Formula; Symmetry; System; Method; Remark; Result
gas-phase ion-pair formation e⁻ + SiH2(vinyl) → SiH2⁻ + C2H3⁺ + e⁻; -; -; CCSD(T)//ωB97X-D3(BJ); not checked against measurements; thermochemical threshold Eth(0 K) 10.71 eV
gas-phase reaction Al(acac)3 + H2O → Al(OH)(acac)2 + Hacac; -; acac: acetylacetonato; transition-state theory on r²SCAN-D4//ωB97M-V; "not checked against measurements; the saddle lies below the separated products; the barrier from the reactants' complex may be much higher"; "log10(k′/s⁻¹), with k′ the pseudo-first-order rate constant at 100 Pa co-reactant and 200 °C -6.5; log10(k′/s⁻¹), with k′ the pseudo-first-order rate constant at 100 Pa co-reactant and 300 °C -4.9; log10(k′/s⁻¹), with k′ the pseudo-first-order rate constant at 100 Pa co-reactant and 400 °C -3.8"
low-density a-InGaZnO4 (ρ = 5.53 g/cm³); -; "O atom (of a hydroxyl; neighbours Zn at 2.12 Å (which has 4 O), In at 2.17 Å (5 O), In at 2.21 Å (6 O); H at 0.986 Å; 0.99 Å from the defect) at interstitial H (charge +1; as a hydroxyl; nearest metals In at 2.5 Å, Zn at 2.6 Å, In at 2.6 Å, Zn at 2.7 Å and Ga at 2.9 Å), convolved with a 1 eV broadening function, energies calibrated on the observed peak of ZnO"; LAK with a full core hole on r²SCAN geometries; "such values missed their lab check; a learned potential made the glass; includes a lasting rearrangement of the glass"; "rising-edge energy at 0.25 Mb in the O K-edge absorption spectrum 533.43 eV; spectral centroid Ec of the oxygen K-edge absorption in the range 528 to 548 eV 539.32 eV; O K-edge absorption peak energy (single peak) 538.2 eV"
(101) surface of α-cristobalite SiO2 with a single-silanol density of 4.9 nm⁻²; -; "C atom (in C12H33N4Ti; bonded to 3 H and C; one of 4 alike) of reacted Ti(NEtMe)4 (turned into C12H33N4Ti (with H from the slab, on O)), adsorbate coverage of 0.61 per nm²"; r²SCAN ΔSCF on r²SCAN+rVV10 geometries; "not checked against measurements; other products may be lower"; "core-level C 1s binding-energy shift (relative to C bonded to 3 H and C in gaseous Ti(NEtMe)4) 0.12 eV; initial-state part of the C 1s shift (relative to C bonded to 3 H and C in gaseous Ti(NEtMe)4) 0.60 eV; final-state (screening) part of the C 1s shift (relative to C bonded to 3 H and C in gaseous Ti(NEtMe)4) -0.48 eV"
ZnTe; F-43m; Si on Te's site, with the pure elements as reservoirs; HSE06; not checked against measurements; "defect formation energy E^f for a mid-gap Fermi level 3.09 eV; thermodynamically stable charge state at EF = E_VBM + Eg/2 -2 e; E_f(q = 0, EF = E_VBM) 3.83 eV; E_f(q = -1, EF = E_VBM) 4.28 eV; E_f(q = -2, EF = E_VBM) 5.41 eV"
NiSi; Pnma; Ni–Si vacancy pair; r2SCAN; not checked against measurements; binding energy of the complex (Si vacancy and Ni vacancy, positive = bound) 0.36 eV
polar orthorhombic (Pca21) Hf0.5Zr0.5O2 with Sb on 12.5% of the cation sites and compensating vacancies on 3.12% of the O sites; -; stress-free, one quasi-random Hf14Zr14Sb4O62 cell; r²SCAN+rVV10; -; "mean Born effective charge on Sb atoms 4.42 e; mean Born effective charge on Hf atoms 5.28 e; mean Born effective charge on Zr atoms 5.35 e; mean Born effective charge on O atoms -2.69 e"
single N-for-O substitution in an amorphous oxide with cation composition In:Ga:Zn = 1:4:1; -; n-type limit (EF at the CBM), ½N2 and ½O2 reservoirs, O site with pre-defect bonds Ga–O 1.82, 2.03, 2.18 Å and In–O 2.34 Å; r2SCAN; "a learned potential made the glass; not checked against measurements, and a related check on crystals missed; one site in one model"; "formation energy in charge state +1 6.00 eV; formation energy in charge state -1 3.55 eV"
first intermediate in the aqueous cleavage of the Si-O bond of Si(NHSiH3)(OSiH3)(OH)-OSiH3 (a cluster model of silicon oxynitride) by HF; -; "3 further explicit waters, etchant at 1 mol/L, associative path; at this point: adduct"; B3LYP-D4/C-PCM; -; "length of the Si–O bond to the leaving group 1.797 angstrom; new Si–F bond length 1.740 angstrom; angle between the newly formed bond and the leaving-group bond 179 deg"
an interstitial H2 molecule in amorphous In-Ga-Zn oxide (In:Ga:Zn = 1:3:6); -; Fermi level at the conduction band minimum, against H2 gas; r2SCAN; "a learned potential made the glass; not checked against measurements"; standard deviation of the formation energy of intact H2 over void-adjacent sites in charge state 0 0.10 eV
clean RuAl(110) slab; -; "C atom (bonded to 3 F and C; one of 2 alike) of intact adsorbed hexafluoroacetylacetone (enol), adsorbate coverage of 1.00 per nm²"; r²SCAN on r²SCAN+rVV10 geometries; -; "ground-state partial charge on C from Bader analysis 1.82 e; Q_Bader of C (final state, incl. core-hole charge) 0.82 e; increase in the adsorbate's Bader electron population with the core hole (an overestimate of the charge transfer) 0.68; range of initial-state C 1s core-level shifts among like atoms (max − min) 0.06 eV"
gaseous ZrCl4; -; name: zirconium tetrachloride; binary-encounter-Bethe (BEB) theory on Hartree-Fock orbitals with an ωB97M-V threshold; "not checked against measurements; Hartree-Fock's electronic state may differ from DFT's"; "electron collisional ionisation rate coefficient in a Maxwellian plasma with kT_e = 2 eV 1.9e-16 m³/s; electron collisional ionisation rate coefficient in a Maxwellian plasma with kT_e = 3 eV 2.2e-15 m³/s; electron collisional ionisation rate coefficient in a Maxwellian plasma with kT_e = 5 eV 1.8e-14 m³/s; electron collisional ionisation rate coefficient in a Maxwellian plasma with kT_e = 10 eV 1e-13 m³/s"
the reaction RhCp(CO)2* → RhCp(CO)* + CO* on Al/Rh-terminated RhAl(110); -; -; optB88-vdW//rev-vdW-DF2; the same calculation in rev-vdW-DF2 missed its lab check; "forward barrier Ea,fwd, referenced to the adsorbed reactant 0.23 eV; transition-state energy referenced to the vapor-phase reactant -2.35 eV"
cyclo[CH(SiCl2)CHCHCHCH]/NbSi2(10-12) adsorption system (Si-terminated surface); -; -; optB88-vdW//rev-vdW-DF2; the same calculation in rev-vdW-DF2 missed its lab check; formation energy relative to HCl(g), SiH4(g), CH4(g) and H2(g) 2.59 eV
hydroxylated rutile SnO2(110) (4.7 terminal OH nm⁻², 4.7 bridging OH nm⁻²); -; reaction O-H* + HfCl4 → O-HfCl3* + HCl (first ligand exchange), surface cell area 1.29 nm²; RPBE//r²SCAN+rVV10; "r2SCAN+rVV10 missed its lab check on barriers; a higher saddle may lie on the way; sensitive to the slab's thickness"; "transition-state energy relative to the separated reactants 0.46 eV; reverse reaction barrier relative to the adsorbed product state 0.12 eV"
2H-AlN; -; defect pair of hydrogen in an interstitial position and an aluminum vacancy, charge 0, spin 1, about Cs symmetry, nucleus: Al with 4 N at 1.83 to 1.92 Å, 3.15 Å from the atom with the most spin, mean of 2 alike; r²SCAN on HSE06 geometries; the isotropic part lacks core polarization; "²⁷Al isotropic hyperfine coupling constant -5.59 MHz; ²⁷Al anisotropic hyperfine constant b (A∥ = a + 2b) -0.25 MHz"
alpha-GaN; -; germanium at the nitrogen position, charge +1, spin 1, about C3v symmetry, nucleus: Ga with 4 N at 1.94 to 1.96 Å, 3.75 Å from the atom with the most spin, mean of 3 alike; r²SCAN on HSE06 geometries; "the isotropic part lacks core polarization; in a test radical the isotropic part was over 25% off the all-electron value"; "isotropic hf interaction constant a of ⁶⁹Ga -9.66 MHz; b(⁶⁹Ga) (axial hf term, A∥ = a + 2b) 0.28 MHz"
Gd/Ta co-substituted Pca2₁ ZrO2 (Gd on 6.25% of cation sites, Ta on 6.25% of cation sites); -; zero stress, one Zr28Gd2Ta2O64 special quasirandom structure (SQS); PBEsol; not checked against measurements; ε∞ (mean) 5.52
non-polar orthorhombic HfO2 (space group Pbcn) doped with 6.25 cat.% Al and charge-balanced by oxygen vacancies on 1.56% of oxygen sites; -; εxx = εyy = -2% referred to the polar phase's (001) plane, this phase's own lowest-energy orientation, one SQS realization, Hf30Al2O63; r2SCAN; not checked against measurements; energy above the polar Pca2_1 film -19.7 meV per formula unit
rock-salt MgO with 2 Be for Mg in 16 formula units; -; one quasi-random cell, (111) film at 0% biaxial strain, space group Cm, pseudocubic axes a ≤ b ≤ c, single domain at 0 K and fixed strain; LDA; "the same calculation in r2SCAN+rVV10 missed its lab check; r2SCAN+rVV10 misses the rise in permittivity seen in real (Be,Mg)O films"; "mean zero-frequency dielectric permittivity ε(0) 9.85; through-thickness static relative permittivity 9.58; a-axis static dielectric constant 9.59; static relative permittivity along the b axis 9.60; εc(0) 10.4"
4-layer stack of InSe in AbbA BccB AbbA BaaB stacking; -; stacking notation starts at the bottom, capitals mark anions; rev-vdW-DF2 with spin-orbit coupling; not checked against measurements; "average electrostatic potential at the atoms of layer 2 relative to those of layer 1 (layers numbered from the bottom) 9.6 mV; average electrostatic potential at the atoms of layer 3 relative to those of layer 2 (layers numbered from the bottom) 9.1 mV; average electrostatic potential at the atoms of layer 4 relative to those of layer 3 (layers numbered from the bottom) -22.5 mV"
interstitial C at the 52.2° Σ75 asymmetric GB in bcc Mo with (3 -4 0)/(2 -11 10) planes; -; number 102 of 140 candidate sites, most stable first, ranked by a machine-learned force field, solute areal density 0.67 nm⁻²; LAK + Landauer transport; the same calculation in r2SCAN missed its lab check on pure metals' clean boundaries; "ΔRA relative to the clean boundary 0.063 fΩ m²; AR 1.06 fΩ m²; average electron reflection coefficient, incident from the (3 -4 0) grain 55.0 %; average electron reflection coefficient, incident from the (2 -11 10) grain 54.3 %; Landauer G/A 0.5150 ×10¹⁵ S/m²"
α-Ga2O3; -; lead at the gallium position, atoms exchanged with reservoirs of the pure elements; rev-vdW-DF2 with HSE06 band edges; not checked against measurements; "defect formation energy E^f for a mid-gap Fermi level 3.52 eV; thermodynamically stable charge state at EF = E_VBM + Eg/2 1 e"
amorphous Ti42Si8N50 with one added Au atom; -; relaxed from the largest voids, site-averaged; r2SCAN; "not checked against measurements; a learned potential made the glass; the glass settled further at some sites"; solution energy with respect to elemental bulk Au 0.48 eV
clean Al(111) surface; -; intact adsorbed H2O, adsorbate coverage of 0.91 per nm²; r²SCAN on r²SCAN+rVV10 geometries; -; post-adsorption work function φ 3.56 eV
amorphous In-Ga-Zn oxide (In:Ga:Zn = 1:1:2); -; "Ga atom (bonded to 5 O; 3.65 Å from the defect) at interstitial H (charge -1; as a hydroxyl; nearest metals Zn at 2.4 Å, Zn at 2.4 Å, Zn at 2.5 Å, Ga at 2.8 Å and In at 3.0 Å)"; LAK on r²SCAN geometries; "such values missed their lab check; a learned potential made the glass; it may ionize in a larger cell; metals trap two of the electrons, and in HSE06 such forms are almost never as stable as charge +1"; C_Q(⁷¹Ga) -17.0 MHz
Si0.5Ge0.5(100)-(2×1) with one F per dimer atom; -; etch step (*Ge)2(*SiF)GeF + HF(g) → (*Ge)2GeF2 + *SiHF (HF breaking the Ge-Si dimer bond), surface unit cell of 1.22 nm²; r²SCAN+rVV10; one random arrangement of the alloy; "interatomic Ge-F distance in the activated complex (bond made by the reaction) 2.10 angstrom; interatomic Si-H distance in the activated complex (bond made by the reaction) 2.17 angstrom; r(F-H) at the TS, bond broken 1.00 angstrom; r(Ge-Si) at the TS, bond broken 3.17 angstrom; lower bound on the imaginary-mode wavenumber of the transition state 197 1/cm"
the gas-phase dissociative electron attachment e⁻ + RhH(PF3)4 → RhH(PF3)3⁻ + PF3; -; -; ωB97M-V//ωB97X-D3(BJ); not checked against measurements; thermochemical threshold Eth(0 K) -0.65 eV
reaction Rh(acac)* → Rh(CH3C(O)CHC(CH2)O)* + H* on Si-terminated MnP-type RhSi(011) (axes b < a < c); -; acac: acetylacetonate; optB88-vdW//rev-vdW-DF2; "the same calculation in rev-vdW-DF2 missed its lab check; the barrier may be too low, as DFT didn't follow the whole path"; forward barrier Ea,fwd, referenced to the adsorbed reactant 0.55 eV
bare Cu(111); -; intact adsorbed MeNHNH2, coverage 1.14 per nm²; r²SCAN on r²SCAN+rVV10 geometries; -; post-adsorption work function φ 3.25 eV
clean W(100) surface; -; one impact of a neutral 15 eV He atom, θ = 0° from the surface normal, impact parameters b1 = 1.29 Å and b2 = 1.64 Å (both top-layer W), T_slab = 0 K, depth = 0 at the topmost host atom, negative above; r²SCAN molecular dynamics; one trajectory, not a mean; "shortest projectile–atom distance in the 17.3 fs snapshot 1.34 angstrom; shortest projectile–atom distance in the 23.1 fs snapshot 1.27 angstrom; shortest projectile–atom distance in the 32.9 fs snapshot 1.19 angstrom; shortest projectile–atom distance in the 42 fs snapshot 1.49 angstrom; shortest projectile–atom distance in the 51 fs snapshot 2.59 angstrom; shortest projectile–atom distance in the 59.3 fs snapshot 3.81 angstrom"
4-atom W cluster on the bare α-MoO3(010) surface; -; lowest-energy structure lying parallel to the surface; r²SCAN+rVV10; the flat form isn't level; "min. d(W–W), intracluster 2.39 angstrom; shortest bond length to surface O 1.80 angstrom; Σq_Bader over the cluster atoms 5.90 e; net spin magnetisation of the cluster by Hirshfeld partitioning 1.0 μB; adhesion energy from a single-point free-cluster reference at the supported geometry (positive if bound) 18.94 eV"